Calculated properties

With DFT (PBEsol), we obtain for MgAu<sub>5</sub>Ag<sub>2</sub> (space group C2/m) a D(E) averaged from about 0.4 eV below to about 0.4 eV above E<sub>F</sub> of 0.280 states/eV per atom. With DFT (PBEsol), we obtain for a Zr<sub>Nb</sub> center in Ba<sub>4</sub>CaNb<sub>3</sub>O<sub>12</sub> (space group Im-3m) (substitution level 1/6) a D(E) averaged from about 0.4 eV below to about 0.4 eV above E<sub>F</sub> of 0.176 states/eV per atom. With SG4, we obtain for Ce<sub>2</sub>Co<sub>3</sub>IrB<sub>4</sub>C<sub>2</sub> (space group C222) a D(E) averaged from about 0.4 eV below to about 0.4 eV above E<sub>F</sub> of 0.893 states/eV per atom and an E<sub>mix</sub> (ref. CeIr<sub>2</sub>B<sub>2</sub>C and CeCo<sub>2</sub>B<sub>2</sub>C, both I4/mmm) of -3.227 meV/atom. With r2SCAN+rVV10, we obtain for a Zr<sub>Cr</sub><sup>0</sup> center in ZrCrGe (space group P31m) (27-site supercell) a D(E) averaged from about 0.4 eV below to about 0.4 eV above E<sub>F</sub> of 0.541 states/eV per atom, a spin polarization near the Fermi level of -9.37 %, a total spin magnetic moment of the cell of 15.56 μ_B and a largest local spin magnetic moment μ<sub>spin</sub> of 2.840 μ_B. Calculations on MgLaAu4Zn2 (space group R-3m) with DFT (PBEsol) yield a D(E) averaged from about 0.4 eV below to about 0.4 eV above E<sub>F</sub> of 0.417 states/eV per atom. With HSEsol, we obtain for a V<sub>Mo</sub><sup>0</sup> center in Ta<sub>3</sub>W<sub>2</sub>Mo (space group Pm) (36-site supercell) a D(E) averaged from about 0.4 eV below to about 0.4 eV above E<sub>F</sub> of 0.677 states/eV per atom. Calculations on a Ge<sub>Al</sub> center in CoAl<sub>2</sub> (space group P4/mmm) (substitution level 1/16) with DFT (PBEsol) yield a D(E) averaged from about 0.4 eV below to about 0.4 eV above E<sub>F</sub> of 0.472 states/eV per atom. Calculations on Si<sub>2</sub>CGe (space group Pmc2<sub>1</sub>) with DFT (LDA) yield a D(E) averaged from about 0.4 eV below to about 0.4 eV above E<sub>F</sub> of 0.087 states/eV per atom.